Computed values

[r²SCAN] NiAl2O (nickel aluminum oxide) in I-4m2: crystallographic density Dx = 4.51 g cm⁻³, formation energy ΔEcp relative to the most competing phases = 299 meV per atom, atomisation energy per atom = 5.13 eV/atom, total density of states (TDOS) at EF = 0.26 per eV per atom
[r²SCAN+rVV10] Zn2Be8Se7S3 in P1: formation energy per atom = -0.98 eV/atom
[r²SCAN+rVV10] AgBeAuO4 (silver beryllium gold oxide) in Cmme: formation energy per atom = -0.94 eV/atom
[r²SCAN] V2Mo2O11 (vanadium molybdenum oxide) in P-1: mean atomic volume = 13.4 A^3/atom
[PET-MAD, on structures that it relaxed and DFT didn't] Rh4SnBi intermetallic in Pmn21, (120)-oriented surface (remark: on (120), C next to Rh, O to Rh and Sn): dissociative adsorption barrier of gas-phase CO2 (MLIP, on MLIP-relaxed structures) = 0.33 eV, energy barrier for CO2(ads) dissociation from a machine learning force field (MLFF), with structures optimised by the same model = 0.83 eV, MLIP transition-state energy for CO2 dissociation on MLIP-relaxed structures = 0.33 eV, machine-learned force field (MLFF) energy of side-by-side CO2 dissociation products at MLFF-optimized geometries = -0.61 eV
[r²SCAN] ZrTa2C3 (zirconium tantalum carbide) in Immm: modulus of elasticity in shear = 215 GPa, elastic modulus = 522 GPa
[r²SCAN] Lu2Mn3O7 in Pnnm: site magnetic moment (max.) = 3.90 Bohr magnetons, saturation magnetization = 0.00 T, min(E_non-FM) − EFM = -74 meV per magnetic atom
[DD-r²SCANH with spin-orbit coupling] RbScO2 (rubidium scandium oxide) in P63/mmc: calculated band-gap energy = 6.32 eV
[r²SCAN+rVV10] BaAg2GeS4 in P3121: crystallographic density Dx = 4.78 g cm⁻³, formation energy ΔEcp relative to the most competing phases = 12 meV per atom, atomisation energy per atom = 4.04 eV/atom; vs experimental value: BaAg2GeS4 (tetragonal, I-42m): density 4.93 g/cm³ (calculated from X-ray cell)
[r²SCAN+rVV10] Rb2LaSb4O12F in C2/m: calculated band-gap energy = 2.87 eV
[r²SCAN] LaY2N3 (lanthanum yttrium nitride) in P4/nmm: mean atomic volume = 16.1 A^3/atom
[r²SCAN] Li4SrSi2S2 in P-3m1: bulk elastic modulus = 47 GPa
[r²SCAN] LiRh3O6 (lithium rhodium oxide) in P2/m (remark: the magnetic order is undecided): total magnetic moment per atom = 0.07 μ_B/atom
[r²SCAN] TaNb2Re3 intermetallic in Cmmm, (110)-oriented surface: electron work function = 4.10 eV
[r²SCAN] trirutile NiTa2O6: formation energy per atom = -2.69 eV/atom
[r²SCAN] K11Zr26N39 (potassium zirconium nitride) in P-1 (remark: the magnetic order is undecided): site magnetic moment (max.) = 0.06 Bohr magnetons, saturation magnetization = 0.02 T, absolute value of the spin polarization at EF = 31 %, min(E_non-FM) − EFM = 0.0 meV per magnetic atom
[r²SCAN] Rh3Zn4 intermetallic in R-3, (14-50)-oriented surface: electron work function = 4.74 eV
[HSE06] Al12C3N8 in R3m: calculated minimum vertical gap between the valence and conduction bands = 1.78 eV
[r²SCAN] Al3O3(PO4) in C2: calculated band-gap energy = 5.25 eV
[r²SCAN] FeTiN2 (iron titanium nitride) in P4/mmm: formation energy per atom = -0.99 eV/atom
[r²SCAN+rVV10] Mg4HfTe6 in P-31m, interstitial Ag (remark: in a cell of 22 atoms, may include the filling of a band): binding energy of a single interstitial Ag atom = -0.92 eV
[r²SCAN] Ti4MoB2HTe in C2/m: crystallographic density Dx = 6.45 g cm⁻³, formation energy ΔEcp relative to the most competing phases = 91 meV per atom, atomisation energy per atom = 5.22 eV/atom, total density of states (TDOS) at EF = 0.38 per eV per atom
[r²SCAN+U] Cu3Ge2Nb2O12 in P1: modulus of elasticity in shear = 53 GPa, elastic modulus = 138 GPa
[r²SCAN] Rb2Sc6S9 (rubidium scandium sulfide) in P-31m, (0001)-oriented surface: electron work function = 2.23 eV